{"compound": "LaCu2Zn2", "space_group": "I4/mmm", "system": "+3% biaxial strain in the (110) plane, other dimensions held", "method": "PBEsol", "density of states within about 0.2 eV of the Fermi energy [states/eV per atom]": 0.663, "elastic strain energy [meV/atom]": 16.73, "mean in-plane stress (negative in compression) [GPa]": 4.714}
{"compound": "Co3InAl2", "space_group": "P4/mmm", "method": "PBEsol", "density of states within about 0.2 eV of the Fermi energy [states/eV per atom]": 0.493, "G_VRH [GPa]": 100.5, "E_Hill [GPa]": 253.7, "elastic stiffness c11 [GPa]": 297.9, "elastic stiffness c12 [GPa]": 104.0, "elastic stiffness c13 [GPa]": 134.7}
{"compound": "Pt2AuZn", "space_group": "Pmm2", "system": "on the lattice of Pt2CuZn", "method": "WC", "density of states within about 0.2 eV of the Fermi energy [states/eV per atom]": 0.420, "⟨v_F⟩ [10⁵ m/s]": 6.185}
{"compound": "rhombohedral HgTe2Zr", "space_group": "R-3m, No. 166", "system": "lattice fixed to that of ZrHgSe2", "method": "LAK", "density of states within about 0.2 eV of the Fermi energy [states/eV per atom]": 0.241, "⟨v_F⟩ [10⁵ m/s]": 5.807}
{"compound": "cubic Ni4ZnZr", "space_group": "F-43m, No. 216", "system": "pressurized to 2.5 GPa", "method": "r2SCAN", "density of states within about 0.2 eV of the Fermi energy [states/eV per atom]": 0.586}
{"compound": "tetragonal La4Se3Sn", "space_group": "I4/mmm, No. 139", "system": "[100] axis strained uniaxially by -0.8%", "method": "LDA", "density of states within about 0.2 eV of the Fermi energy [states/eV per atom]": 0.402}
{"compound": "tetragonal Ag2Ga3Ta", "space_group": "P4mm, No. 99", "system": "lattice fixed to that of TaAg2Al3", "method": "AM05+SOC", "remark": "doubtful", "density of states within about 0.2 eV of the Fermi energy [states/eV per atom]": 0.444}
{"compound": "rhombohedral Al2In", "space_group": "R-3m, No. 166", "method": "LDA", "density of states within about 0.2 eV of the Fermi energy [states/eV per atom]": 0.381}